Simulation summary

Task: estimate the optB88-vdW//rev-vdW-DF2 result for the reaction Ru(CH2C(CH)CH2)* → Ru* + CH2C(CH)CH2* on Ru(10-15) (remark: this method puts whole depositions too far uphill).
Answer: reaction energy (each species adsorbed separately) -0.07 eV

Task: estimate the ωB97M-V//r2SCAN+rVV10 result for the reaction [C4H4N]* + Hf(NMe2)4 → NMe2* + [C4H4N]Hf(NMe2)3 (Hf(NMe2)4 = tetrakis(dimethylamido)hafnium) at a full inhibitor layer of pyrrole (bound by pyrrole + OH* → C4H4N* + H2O; 3.3 per nm²) on amorphous HfO2 with 6.7 OH per nm² (1.19 nm² cell) (remark: not checked against measurements; one patch of a glass that a learned potential made; other bonds change too).
Answer: reaction energy (from the separated reactants to the separated products) 0.16 eV

Task: estimate the PBE0-D3(BJ) on r2SCAN+rVV10 geometries result for the reaction B-C + NH3 → B-NH2 + H-C of one molecule with one B-C bond in H-containing amorphous SiBCN (8 at.% H, simulated as Si28B24N54C8H10) (for one typical 1.55 Å bond joining the target B (neighbors: 2 N, 1 C) to the leaving C (neighbors: 2 B, 2 Si, angles to this bond 99°, 111° and 118°)) (remark: the same calculation in r2SCAN+rVV10 missed its lab check on reaction energies; the glass is a bond-switching model; this glass's gap and easiest reactions may be those of defects).
Answer: reaction energy (from the free gas and the empty glass, negative if favourable) 0.02 eV

Task: estimate the optB88-vdW//rev-vdW-DF2 result for the loss of one O atom from adsorbed CO2 to the Al/Ir-terminated IrAl(110) surface, leaving CO* and O* (remark: not checked against measurements).
Answer: reaction energy (each species adsorbed separately) -1.33 eV

Task: estimate the r2SCAN+rVV10 result for the reaction RuO4 → RuO3* + O* (dissociative adsorption) on TiN(100) surface, no adsorbates or surface termination groups (1.16 nm² simulation cell) (remark: not checked against measurements).
Answer: reaction energy (from the separated reactants to the product, at the best site found) -7.96 eV

Q: What does rev-vdW-DF2//r2SCAN+rVV10 give for the reaction BH2* → BH* + H* (decomposition of an adsorbed fragment; the group's H moves to a surface Si atom that is three or more bonds from its site, and its B atom bonds to a surface Si atom that is two bonds from its site) at neighbouring atoms of two dimers in one row (Si-BH2 and Si-H) on otherwise clean silicon (001)-(2×1) surface (2.36 nm² simulation cell) (remark: not checked against measurements; a state with two lone dangling bonds may have a lower, spin-polarized form; the reference surface isn't in its lowest form; the surface rearranged as it relaxed)?
A: The reaction energy is -0.61 eV.

Task: estimate the RPBE//rev-vdW-DF2 result for the reaction N(CH3)2* + CH3OH* → HN(CH3)2* + CH3O* on Mo(110) (remark: not checked against measurements).
Answer: reaction energy (each species adsorbed separately) -0.81 eV

Task: estimate the rev-vdW-DF2//r2SCAN+rVV10 result for the reaction [C4H9S]* + MoO2Cl2 → Cl* + [C4H9S]MoO2Cl at a full inhibitor layer of butanethiol (bound by BuSH → C4H9S* + ½ H2; 6.1 per nm²) on pristine Cu(111) (1.48 nm² periodic slab model) (remark: not checked against measurements).
Answer: reaction energy (from the separated reactants to the separated products) 0.65 eV